1. Ho2GaSi in P21/m: r²SCAN density ρ 8.00 g/cm3, energy above the lowest-energy combination of other phases -14 meV/atom, D(EF) 0.52 per eV per atom
2. NiW3B3 in Cmcm, orthorhombic: r²SCAN density ρ 14.85 g/cm3, energy above the lowest-energy combination of other phases -8 meV/atom, atomisation energy per atom 7.17 eV per atom, D(EF) 0.28 per eV per atom
3. Hg2SnSe4 in I-4: r2SCAN+rVV10 density ρ 7.05 g/cm3, energy above the lowest-energy combination of other phases 12 meV/atom, atomisation energy per atom 2.57 eV per atom [experimental value: density 7.03 g/cm³ (thiogallate (defect chalcopyrite), directly measured density)]
4. NiCaGeN in P4/nmm, tetragonal: r²SCAN density ρ 5.23 g/cm3, energy above the lowest-energy combination of other phases -33 meV/atom, atomisation energy per atom 4.59 eV per atom, D(EF) 0.26 per eV per atom
5. Fe4AlGe in P3m1: OFR2 density ρ 7.88 g/cm3, D(EF) 0.91 per eV per atom
6. Mg3CaSi4O12 in C2, monoclinic: r²SCAN density ρ 3.20 g/cm3, energy above the lowest-energy combination of other phases 16 meV/atom, atomisation energy per atom 6.11 eV per atom
7. PbCaSe2 in P4/mmm, tetragonal: r2SCAN+rVV10 density ρ 6.09 g/cm3, energy above the lowest-energy combination of other phases 16 meV/atom, atomisation energy per atom 4.17 eV per atom
8. NiGd2O4 in I4/mmm, tetragonal: r2SCAN+U density ρ 8.44 g/cm3, energy above the lowest-energy combination of other phases 144 meV/atom